Calculated properties

Ge4Se3S (space group P-1, no. 2), germanium-site copper (Cu_Ge), ordered alloy, 2i site coordinated by 1 S and 2 Se, mean distance 2.53 Å | DD-RSH-CAM | distance from the Cu atom to its nearest neighbour, S (charge -1) 2.27 Å | displacement of the Cu atom from the lattice site (charge -1) 0.84 Å